Calculated properties

AuBrF6 [No. 4]
functional: r²SCAN+rVV10
shear modulus: 7.4 GPa
Young's modulus: 19.6 GPa
Poisson ratio: 0.31
density: 5.35 g/cm³
hydrostatic bulk modulus: 17.2 GPa
universal anisotropy index: 1.7

MoRh6In [No. 123]
functional: DFT (r2SCAN)
shear modulus: 123 GPa
Young's modulus: 317 GPa
Poisson ratio: 0.28
density: 11.8 g/cm³
hydrostatic bulk modulus: 244 GPa
universal anisotropy index: 0.30

YIr2P [No. 141]
functional: DFT (r2SCAN)
shear modulus: 78.6 GPa
Young's modulus: 208 GPa
Poisson ratio: 0.33
density: 12.1 g/cm³
hydrostatic bulk modulus: 198 GPa
universal anisotropy index: 0.52

Zr3CoNiPdAl3 [No. 174]
functional: DFT (r2SCAN)
shear modulus: 65.3 GPa
Young's modulus: 170 GPa
Poisson ratio: 0.30
density: 6.52 g/cm³
hydrostatic bulk modulus: 145 GPa
universal anisotropy index: 1.3

Ge2S3 [No. 62]
functional: r²SCAN+rVV10
shear modulus: 18.4 GPa
Young's modulus: 45.7 GPa
Poisson ratio: 0.24
density: 3.87 g/cm³
hydrostatic bulk modulus: 24.6 GPa
universal anisotropy index: 2.3
measured: Ge2S3 (amorphous): shear modulus = 10.46 GPa (glass, listed for glass transition range), Poisson's ratio = 0.244 (glass)

Sc5TiAl4 [No. 123]
functional: DFT (r2SCAN)
shear modulus: 45.3 GPa
Young's modulus: 115 GPa
Poisson ratio: 0.26
density: 3.22 g/cm³
hydrostatic bulk modulus: 80.4 GPa
universal anisotropy index: 4.7

C10H6Cu2N4 [No. 15]
functional: r²SCAN+rVV10
shear modulus: 5.1 GPa
Young's modulus: 13.8 GPa
Poisson ratio: 0.35
density: 2.09 g/cm³
hydrostatic bulk modulus: 13.1 GPa
universal anisotropy index: 4.3

TiV5C4 [C2/m]
functional: DFT (r2SCAN)
shear modulus: 114 GPa
Young's modulus: 293 GPa
Poisson ratio: 0.29
density: 5.55 g/cm³
hydrostatic bulk modulus: 231 GPa
universal anisotropy index: 1.1

MgSb2F12 [No. 2]
functional: r²SCAN+rVV10
shear modulus: 21.0 GPa
Young's modulus: 50.2 GPa
Poisson ratio: 0.19
density: 4.32 g/cm³
hydrostatic bulk modulus: 25.8 GPa
universal anisotropy index: 0.52

Ag3V4S8 [No. 8]
functional: DFT (r2SCAN)
shear modulus: 28.7 GPa
Young's modulus: 76.0 GPa
Poisson ratio: 0.32
density: 4.65 g/cm³
hydrostatic bulk modulus: 71.3 GPa
universal anisotropy index: 1.6

Sc3Hf3NbN8 [No. 166]
functional: DFT (r2SCAN)
shear modulus: 165 GPa
Young's modulus: 397 GPa
Poisson ratio: 0.20
density: 8.08 g/cm³
hydrostatic bulk modulus: 221 GPa
universal anisotropy index: 0.03

Ce2Rh2Ga [No. 15]
functional: DFT (r2SCAN)
shear modulus: 22.8 GPa
Young's modulus: 62.8 GPa
Poisson ratio: 0.38
density: 8.83 g/cm³
hydrostatic bulk modulus: 85.7 GPa
universal anisotropy index: 1.2